* Si on Ga's site with added H near the interface of Al2O3 on GaN(0001), 6.1 Å into the GaN from interface 1, the Ga face, (0001), of GaN against Al2O3: DFT-HSE06 (remark: one site in one model; not checked against measurements) binding energy of H (positive for bound) referenced to the H interstitial 5.1 Å deep in GaN, E_F at the conduction-band minimum of GaN 0.56 eV